DFT results

rev-vdW-DF2//r²SCAN+rVV10 predicts that the reaction Ge-H* + SiH(NMe2)3 → Ge-NMe2* + SiH2(NMe2)2 (ligand's swap with surface hydrogen) on Ge(100)-(2×1), with one H on each dimer atom (1.28 nm² cell) (remark: not checked against measurements) has an adsorption energy before reaction, E(adsorbed) − E(separated) of -0.52 eV, an energy of reaction between isolated reactants and isolated products of 0.55 eV, a reaction energy for the lowest-energy site found, between separated reactants and separated products of 0.47 eV, a product-complex energy relative to the separated reactants (products adsorbed, not yet desorbed) of 0.09 eV and an energy of desorption of the gaseous product of 0.46 eV.